First-principles data

- an O vacancy with added H near the interface of amorphous HfO2 on amorphous In2O3, 0.6 Å into the amorphous In2O3 from interface 1: HISS (remark: one site in one model; a metastable level in HSE06; the glass itself may hold the carrier; the passivant doesn't stay bonded at the defect; the same calculation in HSE06 missed its lab check) thermodynamic transition level ε(+2/+1) relative to the valence band maximum of amorphous In2O3 2.06 eV